When the hydrogen-aluminum pair (Hᵢ–Al(Si)) in 4H-carborundum (4H polytype, charge -1, spin 1/2, on the quasi-cubic site of Si, about Cs symmetry, nucleus: Si with 4 C at 1.88 to 1.89 Å, 3.98 Å from the atom with the most spin) is calculated with PBEsol on HSE06 geometries (remark: this charge is never the stable one), the net spin on the atom (in its Voronoi cell) is 0.016 electrons.
When the zinc-zinc pair (Zn(Si)–Zn(Si)) in Si (elemental silicon) (charge 0, spin 1, about D3d symmetry, nucleus: Si with 4 Si at 2.36 Å, 4.42 Å from the atom with the most spin, mean of 6 alike) is calculated with DD-PBE0 on HSE06 geometries (remark: the ground state is unsure; probably depends on the cell's size), the net spin on the atom (in its Voronoi cell) is 0.003 electrons.
We ran DFT-HSE06 on Au on Si's site in alpha-quartz SiO2 (P3221) (charge +1, spin 1, about C1 symmetry, nucleus: Si with 4 O at 1.60 to 1.67 Å, 3.2 Å from the atom with the most spin, mean of 2 alike) and found that its net spin on the atom (in its Voronoi cell) is -0.005 electrons, its net s spin on the atom (in its PAW sphere) is -0.002 electrons and its net p spin on the atom (in its PAW sphere) is -0.005 electrons.
When the boron interstitial (Bᵢ) in baddeleyite-type hafnium(IV) oxide (charge 0, spin 1/2, about C1 symmetry, nucleus: Hf with 7 O at 2.04 to 2.24 Å, 3.22 Å from the atom with the most spin) is calculated with PBEsol on HSE06 geometries (remark: this charge is never the stable one), the net spin on the atom (in its Voronoi cell) is 0.013 electrons.
We ran r2SCAN on HSE06 geometries on the phosphorus-oxygen pair (P(Si)–O(N)) in β-trisilicon tetranitride (charge +1, spin 1/2, on the N site with 3 Si at a mean 1.73 Å, about Cs symmetry, nucleus: Si with 4 N at 1.71 to 1.79 Å, 2.76 Å from the atom with the most spin, mean of 2 alike) (remark: this charge is never the stable one) and found that its net spin on the atom (in its Voronoi cell) is 0.002 electrons.
When the vacancy-phosphorus pair (V(Si)–P(Si)) in zinc-blende Si₀.₅Ge₀.₅ (an ordered alloy, charge 0, spin 1/2, about C1 symmetry, nucleus: Si with 4 Ge at 2.40 to 2.41 Å, 2.4 Å from the atom with the most spin) is calculated with DD-PBE0 on HSE06 geometries (remark: the ground state is unsure), the net spin on the atom (in its Voronoi cell) is 0.044 electrons.